Calculated properties

[r²SCAN] ordered Sc₀.₇₅Al₀.₂₅N(100) [No. 139], 8.8 Å film: E_vac − E_VBM = 3.7 eV
[r2SCAN+D3(BJ)] monoclinic GaTe [C2/m], sheet, 2 layers: E_vac − E_VBM = 5.2 eV [measured: GaTe (C2/m): ionisation energy 4.95 eV]
[GGA-PBE] Na4IrO4 [I4/m], (001) surface, 7.1 Å film: E_vac − E_VBM = 3.6 eV
[HSE06@PBE] HfO₄Sn(100) [No. 65], 10.2 Å film: E_vac − E_VBM = 8.5 eV
[DFT-LDA] 2H-SSeW [No. 186], 2D sheet, 1 layer (remark: doubtful): E_vac − E_VBM = 5.3 eV
[vdW-DF-C09] Ta2O5 [Pmmn], (010) surface, 19.5 Å film: E_vac − E_VBM = 5.5 eV
[r2SCANh] orthorhombic perovskite strontium hafnate(100) [No. 62], 11.6 Å film: E_vac − E_VBM = 6.6 eV
[GGA-PBE] ordered Ga₀.₇₅Al₀.₂₅As(010) [No. 8], 10.2 Å film: E_vac − E_VBM = 5.0 eV
[revTPSS] vacancy-ordered double perovskite cesium hexachlorotellurate(111), 18.1 Å film: E_vac − E_VBM = 6.0 eV
[GGA-PBEsol] ordered Sn₀.₅Si₀.₅O₂(010) [No. 65], 6.4 Å film: E_vac − E_VBM = 7.6 eV
[GGA-PBEsol] MgZnO2 [Pmc21], (010) surface, 5.6 Å film: E_vac − E_VBM = 5.4 eV
[r²SCAN] 3C-SiC [F-43m], (110) surface, 9.2 Å film, hydrogen-capped: E_vac − E_VBM = 5.3 eV
[GGA-PBEsol] anhydrite II (calcium sulphate), (001) surface plane, 10.5 Å film: E_vac − E_VBM = 7.2 eV
[TPSS] rutile germanium oxide(101), 4.8 Å film: E_vac − E_VBM = 8.2 eV
[r²SCAN] ordered CdS₀.₅Se₀.₅(112̄0) [No. 166], 3.9 Å film: E_vac − E_VBM = 5.5 eV
[RPBE] titanium orthosilicate(110) [No. 109], 6.6 Å film: E_vac − E_VBM = 7.6 eV